DFT results

At the HSE06-D3(BJ)//r2SCAN+rVV10 level, the etch step XeF2(g) → 2 F (each on 1 Si) + Xe (near the surface, with no covalent bond to it) (XeF2 breaking its Xe-F bond) on clean Si(100)-p(2×2) with asymmetric dimers (1.18 nm² supercell) (remark: not checked against measurements) shows a reaction energy (from the separated reactants to the product) of -8.41 eV.

At the transition-state theory on PBEsol with r2SCAN+rVV10's prefactor level, a single W adatom on a monolayer of W adopting the in-plane lattice of Mo(110) (remark: not checked against measurements; the added element's arrangement is assumed) shows a rate per path of hopping in the easiest direction (25 °C) of 0.00043 s⁻¹, a rate per path of hopping in the easiest direction (100 °C) of 0.58 s⁻¹, a rate per path of hopping in the easiest direction (250 °C) of 2100 s⁻¹ and a rate per path of hopping in the easiest direction (400 °C) of 200000 s⁻¹.

At the HSE06 on r2SCAN geometries level, an O atom (bonded to 1 In, 1 Ga and 1 Zn at 1.84 to 2.13 Å) in amorphous InGaZnO4 (defect-free, quenched sample 8) (remark: such values missed their lab check; a learned potential made the glass; the sign means little, as η is near 1) shows a quadrupole coupling C_Q of ¹⁷O of 3.62 MHz.

At the r2SCAN+rVV10 level, the reaction O-H* + Ru(tmm)(CO)3 → O-Ru(CO)3(tmm·H)* (Ru(tmm)(CO)3 = tricarbonyl(trimethylenemethane)ruthenium) at a full inhibitor layer of 2,2,6,6-tetramethyl-3,5-heptanedione (enol) (bound by Hthd + OH* → C11H19O2* + H2O; 1.4 per nm²) on non-crystalline SiO2 with 4.1 surface OH groups per square nanometer (1.45 nm² surface unit cell) (remark: an unconfirmed saddle; one patch of a glass that a learned potential made; the reference layer relaxed to a lower form; the slab has a lower form) shows a Bader charge of the reacting O atom at the transition state of -1.51 e, a Bader charge of the reacting H atom at the transition state of 0.20 e, a Bader charge of the reacting Ru atom at the transition state of 0.97 e and a Bader charge of the reacting C atom at the transition state of -0.17 e.